DFT results

[SCAN+rVV10] BaZnIn3 (1 0 0) (No. 107), 9.4 Å thick: work function = 3.65 eV